According to DFT-r2SCAN, the (110) surface of VPt8 (I4/mmm) has a work function of 5.4 eV. At the DFT-r2SCAN level, tetragonal Sc2CuSi2(3 1 0) surface (#127) shows a work function of 3.8 eV. According to DFT-r2SCAN, cubic Ti2MnCu(3 3 1) surface (#225) (spin-unpolarized) has a work function of 4.0 eV. According to DFT-r2SCAN, orthorhombic Th2NiC(1 0 1) surface (#63) (spin-unpolarized) has a work function of 2.9 eV. According to DFT-r2SCAN, CrB-type nickel monoboride(0 1 0) surface (spin-unpolarized) has a work function of 5.1 eV. At the DFT-r2SCAN level, B2 TiOs(1 0 0) surface (#221) shows a work function of 3.2 eV. According to DFT-r2SCAN, CuAu-I-type platinum manganese(1 1 2) surface has a work function of 4.4 eV. According to DFT-r2SCAN, the (110) surface of Ti5Rh (Cmcm) has a work function of 3.8 eV. According to DFT-r2SCAN, the (001) surface of Ti3Bi (Cmcm) has a work function of 3.9 eV. At the DFT-r2SCAN level, orthorhombic V2MnSi6(2 0 1) surface (#21) shows a work function of 4.4 eV. At the DFT-r2SCAN level, the (10-12) surface of Ti2GaN (P63/mmc) shows a work function of 3.6 eV. At the DFT-r2SCAN level, orthorhombic Ti4N(2 0 1) surface (#65) shows a work function of 4.2 eV.